An O atom (bonded to 1 In and 3 Ga; 3.38 Å from the defect) at an O vacancy (charge 0; the missing O was bonded to 3 In and 1 Ga; nearest metals In at 1.7 Å, Ga at 2.1 Å, In at 2.3 Å, In at 2.4 Å and Ga at 3.0 Å) in amorphous In-Ga oxide (In:Ga = 1:2) was studied in HSE06 on r2SCAN geometries (remark: such values missed their lab check; a learned potential made the glass), where its ¹⁷O QCC (C_Q) equals 1.96 MHz.
Within LAK on r2SCAN geometries, an O atom (bonded to 2 In and 1 Ga; 3.55 Å from the defect) at an O vacancy (charge 0; the missing O was bonded to 2 In, 1 Ga and 1 Zn; nearest metals Ga at 1.5 Å, In at 2.1 Å, In at 2.6 Å, Zn at 2.9 Å and Zn at 3.0 Å) in amorphous In-Ga-Zn-O (In:Ga:Zn = 3:2:1) (remark: such values missed their lab check; a learned potential made the glass) is found to have a ¹⁷O QCC (C_Q) of 3.96 MHz.
An O atom (bonded to 3 Ga; 2.72 Å from the defect) at interstitial H (charge -1; as H on metal; nearest metals Ga at 1.5 Å, Ga at 2.2 Å, Ga at 2.7 Å, Ga at 2.8 Å and Ga at 2.9 Å) in Ga2O3 in the amorphous phase was studied in LAK on r2SCAN geometries (remark: such values missed their lab check; a learned potential made the glass; usually not the lowest form at this charge), where its ¹⁷O QCC (C_Q) equals 6.06 MHz.
An O atom (bonded to 1 Ga and 3 Zn; to 1 Ga and 2 Zn without the defect; 3.58 Å from the defect) at an O vacancy (charge +2; the missing O was bonded to 2 Ga and 1 Zn; nearest metals Ga at 2.3 Å, Zn at 2.3 Å, Ga at 2.4 Å, Ga at 3.1 Å and Ga at 3.4 Å) in amorphous ternary oxide containing gallium and zinc in a mole ratio of 2 to 1 was studied in HSE06 on r2SCAN geometries (remark: such values missed their lab check; a learned potential made the glass), where its ¹⁷O QCC (C_Q) equals 3.64 MHz.
Within HSE06 on r2SCAN geometries, an O atom (bonded to 1 In, 1 Ga and 1 Zn; 3.86 Å from the defect) at an O vacancy holding one H (charge +1; as H on metal; the missing O was bonded to 1 In and 2 Ga; nearest metals Ga at 2.0 Å, In at 2.1 Å, Ga at 2.2 Å, Ga at 3.1 Å and In at 3.6 Å) in amorphous In-Ga-Zn-O (In:Ga:Zn = 1:4:1) (remark: such values missed their lab check; a learned potential made the glass) is found to have a ¹⁷O QCC (C_Q) of 5.21 MHz.
An O atom (bonded to 3 In and 1 Zn at 1.95 to 2.32 Å) in amorphous ternary oxide containing indium and zinc in a mole ratio of 1 to 1 (melt-quench model no. 5, without defects) was studied in r2SCAN with semicore states (remark: such values missed their lab check; a learned potential made the glass), where its ¹⁷O QCC (C_Q) equals 2.97 MHz.
An O atom (bonded to 3 Ga at 1.84 to 2.00 Å) in amorphous ternary oxide containing gallium and zinc in a mole ratio of 5 to 1 (melt-quench model no. 5, without defects) was studied in r2SCAN with semicore states (remark: such values missed their lab check; a learned potential made the glass), where its ¹⁷O QCC (C_Q) equals 5.54 MHz.
Within LAK on r2SCAN geometries, an O atom (bonded to 1 In and 2 Ga at 1.86 to 2.09 Å) in amorphous ternary oxide containing indium and gallium in a mole ratio of 1 to 5 (melt-quench model no. 3, without defects) (remark: such values missed their lab check; a learned potential made the glass) is found to have a ¹⁷O QCC (C_Q) of 6.64 MHz.
Within LAK on r2SCAN geometries, an O atom (bonded to 2 In and 1 Ga at 1.84 to 2.21 Å) in amorphous ternary oxide containing indium and gallium in a mole ratio of 2 to 1 (melt-quench model no. 5, without defects) (remark: such values missed their lab check; a learned potential made the glass) is found to have a ¹⁷O QCC (C_Q) of 5.07 MHz.
Within HSE06 on r2SCAN geometries, an O atom (bonded to 2 Ga and 1 Zn; 1.53 Å from the defect) at interstitial H (charge +1; as a hydroxyl; nearest metals Zn at 2.3 Å, Ga at 2.3 Å, Zn at 2.4 Å, Ga at 2.6 Å and Ga at 2.6 Å) in amorphous Ga-Zn oxide (Ga:Zn = 1:1) (remark: such values missed their lab check; a learned potential made the glass) is found to have a ¹⁷O QCC (C_Q) of 3.67 MHz.
An O atom (bonded to 1 In, 1 Ga and 1 Zn at 1.87 to 2.12 Å) in amorphous In-Ga-Zn oxide (In:Ga:Zn = 2:1:3) (defect-free, quenched sample 4) was studied in r2SCAN with semicore states (remark: such values missed their lab check; a learned potential made the glass), where its ¹⁷O QCC (C_Q) equals 5.74 MHz.
An O atom (bonded to 1 Ga and 2 Zn at 1.82 to 1.93 Å) in amorphous ternary oxide containing gallium and zinc in a mole ratio of 1 to 2 (melt-quench model no. 6, without defects) was studied in LAK on r2SCAN geometries (remark: such values missed their lab check; a learned potential made the glass; the sign means little, as η is near 1), where its ¹⁷O QCC (C_Q) equals 4.33 MHz.